Simulation summary

barium bismuth niobium oxide (Ba2BiNbO6) (C2/m), [001] axis strained by +1.6%, remaining dimensions unchanged by G0W0+BSE → refractive index at 589 nm with excitons 2.595
InGa2AlO6 (R-3), +1.5% biaxial strain in the (0001) plane, other dimensions held by HSE06+BSE → refractive index at 589 nm with excitons 2.016
magnesium zinc oxide (Mg3ZnO4) (C2/m), +1.5% (100) biaxial strain, out-of-plane dimension fixed by HSE06+BSE → refractive index at 589 nm with excitons 1.928
KTaO3 (KTO) (Cmmm) by HSE06+BSE → refractive index at 589 nm with excitons 2.242 [experiment: KTaO3 (Pm-3m): refractive index 2.2 (at 632.8 nm)]
MgO (Fm-3m), +1.2% biaxial strain in the (110) plane by HSE06+BSE → refractive index at 589 nm with excitons 1.858 [experiment: unstrained MgO (Fm-3m): refractive index 1.736 (mean index)]
zinc-blende GaN (F-43m) by HSE06+BSE → refractive index at 589 nm with excitons 2.554 [experiment: refractive index 2.3 (zinc blende, infrared)]
HfZrGe2O8 (I-4m2), +1.5% biaxial strain in the (100) plane by HSE06+BSE → refractive index at 589 nm with excitons 2.091
InB3N4 (P-43m), -1% biaxial strain in the (111) plane by HSE06+BSE → refractive index at 589 nm with excitons 2.390